Calculated properties

Calculations on SrCrO2 (space group P4/mmm) (+2% biaxial strain in the (100) plane) with PBEsol+U yield a magnetic moment of 0.00 μB/atom.

With GGA-PBEsol, we obtain for rhombohedral Lu6TeO12 (space group No. 148) a volume of 12.7 Å³/atom.

Calculations on rhombohedral iron aluminum silicide Fe3Al3Si (space group No. 166) with GGA-PBEsol yield a bulk modulus of 178 GPa.

With LDA, we obtain for tetragonal palladium ruthenium silicide PdRuSi2 (space group No. 99) a formation energy of -0.54 eV/atom.